Computed values

1. Mo(CO)₆ adsorbed on Mo(110) with an O precoverage of 4.6 nm⁻², 1.75 nm² cell: r²SCAN+rVV10//rev-vdW-DF2 (remark: the same calculation in rev-vdW-DF2 missed its lab check on clean surfaces) adsorption energy, with more negative values meaning stronger binding -4.76 eV, adsorption energy difference from the bare surface (positive if weaker) 0.50 eV
2. N,N'-diisopropyl-N'',N''-dimethylguanidine adsorbed on hydroxylated α-Al2O3(0001), with 15.3 bridging OH per nm², coverage 0.73 per nm², intact: HSE06-D3//r²SCAN+rVV10 (remark: not checked against measurements) Ead (negative values indicate attraction to the surface) -1.07 eV
3. HNEtMe adsorbed on α-quartz SiO2(0001) with 9.7 geminal silanols per nm², coverage 0.70 per nm², intact: ωB97M-V//r²SCAN+rVV10 (remark: the same calculation in r2SCAN+rVV10 missed its lab check; at best metastable, as a reacted form is lower in r2SCAN+rVV10) Ead (negative values indicate attraction to the surface) -0.69 eV
4. Pt(MeCp)Me3 adsorbed on chlorinated monoclinic HfO2(-111), with 2.3 terminal Cl and 6.9 bridging Cl per nm², coverage 0.76 per nm², intact: ωB97M-V//r²SCAN+rVV10 (remark: not checked against measurements) Ead (negative values indicate attraction to the surface) -0.72 eV
5. aniline adsorbed on β-Si3N4(0001) with 6.0 F and 6.0 NH per nm², coverage 0.67 per nm², intact: RPA+rSE@PBEsol//r²SCAN+rVV10 (remark: not checked against measurements) Ead (negative values indicate attraction to the surface) -0.59 eV
6. Si2Cl6 adsorbed on bare Ir(111), coverage 0.98 per nm², intact: r²SCAN+rVV10 (remark: this method missed its lab check; at best metastable, as a reacted form is lower in r2SCAN+rVV10) Ead (negative values indicate attraction to the surface) -0.80 eV
7. W(CO)₆ adsorbed on the chlorine-terminated Si₀.₅Ge₀.₅(100) surface with a (2×1) dimer reconstruction and a single Cl on each dimer atom, coverage 0.82 per nm², intact: r²SCAN+rVV10 (remark: not checked against measurements; one random arrangement of the alloy) Ead (negative values indicate attraction to the surface) -0.47 eV
8. CH₃F adsorption complex on clean Ru(0001), coverage 0.99 per nm², intact: r²SCAN+rVV10 (remark: this method missed its lab check) Ead (negative values indicate attraction to the surface) -0.42 eV